Calculated properties

With DD-RSH-CAM, we obtain for Cu in an interstitial position in Si2CN4 in No. 41 a d_NN(Cu–N) at q = +2 of 2.04 Å, a d_NN(Cu–N) at q = +1 of 2.18 Å, a d_NN(Cu–C) at q = 0 of 2.11 Å, a d_NN(Cu–C) at q = -1 of 1.81 Å, a d_NN(Cu–N) at q = -2 of 1.93 Å and a d_NN(Cu–C) at q = -3 of 1.90 Å.